DFT results

interstitial-type H defect near the interface of an orthorhombic HfO2(100) layer on non-crystalline SiO2, depth of 1.5 Å in amorphous SiO2 from interface 2, 1 O neighbor(s) in charge state +1, 1 Hf and 1 Si neighbor(s) in charge state -1 by HSE06 (remark: one site in one model; one charge is only metastable; the H stays a proton, with its electrons on the stack's own atoms; this method missed its lab check) => trap energy above the o-HfO2 valence band maximum, +1/0 transition 6.22 eV, (+1/0) CTL below the CBM of orthorhombic HfO2 -0.19 eV, thermodynamic transition level ε(+1/0) relative to the valence band maximum of amorphous SiO2 6.67 eV, trap level (+1/0) below EC of a-SiO2 0.80 eV